DFT results

compound  system  method  remark  result
uncovered (111) face of iridium  Cl atom (in Cl2Si; bonded to Si) of reacted SiHCl3 (split into Cl2Si (on Ir), H (on Ir) and Cl (on Ir)), surface coverage 0.98 nm⁻²  r2SCAN ΔSCF on r2SCAN+rVV10 geometries  its lab check passed, but had no case like this; other products may be lower  core-level Cl 2p3/2 binding energy (from the Fermi level, calibrated to one measured line) 199.09 eV
bare Cu(111)  Cl atom (bonded to 3 Cu of the surface) of reacted SiMe2Cl2 (split into C2H6ClSi (on Cu) and Cl (on Cu)), coverage 1.14 per nm²  RPBE ΔSCF on r2SCAN+rVV10 geometries  its lab check passed, but had no case like this; other products may be lower  core-level Cl 2p3/2 binding energy (from the Fermi level, calibrated to one measured line) 198.41 eV
α-cristobalite SiO2(101) with 4.9 single silanols per nm²  Cl atom (in BClH2N; bonded to B) of the adsorbed product of the step O-BCl2* + NH3 → O-BCl(NH2)* + HCl (earlier: BCl3 binds at O-H and loses Cl as HCl), coverage 0.61 per nm²  HSE06 ΔSCF on r2SCAN+rVV10 geometries  its lab check passed, but had no case like this; the product may have lower forms  core-level Cl 2p3/2 binding energy (from the vacuum level of the adsorbate-free surface, calibrated to one measured line) 205.84 eV
bare GaN(10-10) surface  Cl atom (in Cl3Hf; bonded to Hf) of the adsorbed product of the step HfCl4 → HfCl3* + Cl*, surface coverage 1.01 nm⁻²  HSE06 ΔSCF on r2SCAN+rVV10 geometries  its lab check passed, but had no case like this; the product may have lower forms  core-level Cl 2p3/2 binding energy (from the vacuum level of the adsorbate-free surface, calibrated to one measured line) 204.27 eV
uncovered (110) face of molybdenum  Cl atom (bonded to 3 Mo of the surface; one of 2 alike) of reacted Cl2 (split into 2 × Cl (on Mo)), surface coverage 0.89 nm⁻²  RPBE ΔSCF on r2SCAN+rVV10 geometries  other products may be lower  core-level Cl 2p3/2 binding energy (from the Fermi level, calibrated to one measured line) 199.46 eV
OH-terminated amorphous HfO2 (6.7 OH nm⁻²)  Cl atom (in Cl5Si2; bonded to Si; one of 5 alike) of reacted Si2Cl6 (split into Cl5Si2 (on O) and Cl (with no bond to the surface)), surface coverage 0.84 nm⁻²  PBEsol ΔSCF on r2SCAN+rVV10 geometries  its lab check passed, but had no case like this; one small patch, and a learned potential made the glass; other products may be lower  core-level Cl 2p3/2 binding energy (from the vacuum level of the adsorbate-free surface, calibrated to one measured line) 204.67 eV
a-SiO2 between two Mo(110) contacts (1.8 extra O/nm²)  added Cl atom (bonded to 3 Mo at 2.44 to 2.62 Å; 2.0 Å into the amorphous SiO2 from the electrode's outer plane) at Cl on O's site (2.0 Å into the amorphous SiO2 from the electrode's outer plane) in a stack  r2SCAN ΔSCF  atoms' shifts narrowly missed their lab check; one small model of the interface; the stack has a lower, rebuilt form; includes a wider rearrangement of the stack; atoms move off their sites; the oxide's binding energies are probably too high  core-level Cl 2p3/2 binding energy (from the Fermi level, calibrated to one measured line) 198.92 eV
bare, unpassivated amorphous InGaZnO4  Cl atom (bonded to Ga, and to In of the surface) of intact adsorbed GaCl3, surface coverage 0.86 nm⁻²  HSE06 ΔSCF on r2SCAN+rVV10 geometries  its lab check passed, but had no case like this; one small patch, and a learned potential made the glass; partly dissociated, with a bond stretched by over 18%  core-level Cl 2p3/2 binding energy (from the vacuum level of the adsorbate-free surface, calibrated to one measured line) 204.73 eV
bare TiN(100) surface  Cl atom (bonded to Ta) of intact adsorbed TaCl5, surface coverage 0.86 nm⁻²  PBEsol ΔSCF on r2SCAN+rVV10 geometries  its lab check passed, but had no case like this; a charge-transfer final state, so the main line may lie higher  core-level Cl 2p3/2 binding energy (from the Fermi level, calibrated to one measured line) 197.99 eV
OH/H-terminated Si(100)-(2×1) (one of each per dimer, all OH on the same side of the dimer row)  Cl atom (bonded to Si of the surface) of reacted SiHCl3 (split into Cl2H2OSi (with OH from the slab, with no bond to the surface) and Cl (on Si)), surface coverage 0.85 nm⁻²  PBEsol ΔSCF on r2SCAN+rVV10 geometries  its lab check passed, but had no case like this; other products may be lower  core-level Cl 2p3/2 binding energy (from the vacuum level of the adsorbate-free surface, calibrated to one measured line) 203.53 eV
hydroxylated (0001) surface of α-Al2O3 with a bridging OH density of 15.3 nm⁻²  Cl atom (bonded to Zr; accepting an H bond from O; one of 4 alike) of intact adsorbed ZrCl4, surface coverage 0.73 nm⁻²  HSE06 ΔSCF on r2SCAN+rVV10 geometries  its lab check passed, but had no case like this  core-level Cl 2p3/2 binding energy (from the vacuum level of the adsorbate-free surface, calibrated to one measured line) 202.07 eV
(0001) face of ruthenium with 25% of its hcp hollows filled by oxygen in a 2×2 superstructure  Cl atom (bonded to 3 Ru of the surface) of reacted WOCl4 (split into Cl3OW (on O and Ru) and Cl (on Ru)), surface coverage 0.99 nm⁻²  PBEsol ΔSCF on r2SCAN+rVV10 geometries  its lab check passed, but had no case like this; other products may be lower  core-level Cl 2p3/2 binding energy (from the Fermi level, calibrated to one measured line) 198.58 eV